DFT results

According to LAK on r2SCAN geometries, an O atom (bonded to 3 Ga at 1.81 to 2.06 Å) in glassy Ga2O3 (defect-free, quenched sample 1) (remark: such values missed their lab check; a learned potential made the glass) has a ¹⁷O C_Q of 5.12 MHz.